Crystal	Case	Functional	Remark	Surface stress fxx (x along the 5.01 Å cell edge, tensile > 0) [N/m]	Surface stress perpendicular to the 5.01 Å cell edge (tensile positive) [N/m]	Absolute in-plane shear surface stress parallel to the 5.01 Å cell edge [N/m]
freestanding (001)-oriented HfO2 thin film 6 cation layers thick, cut from the ferroelectric orthorhombic Pca2_1 phase	spontaneous polarization along c, positive termination gains 1 F⁻ and negative termination gains 1 H⁺, both per 26 Å²	r2SCAN+rVV10	not checked against measurements	1.71	-0.91	2.42